DFT results

- Cd₃HgTe₄ (space group #215), at p = 2 GPa: HSE06@PBE theoretical VBM–CBM gap 1.17 eV; vs expt.: Cd0.75Hg0.25Te (alloy, F-43m): optical gap 1.15 eV (film, electrodeposited as x = 0.72, annealed at 300 C with Hg loss, optical absorption)
- HfTiNbN3 (space group P3m1): GGA-PBE ΔE_f -1.50 eV per atom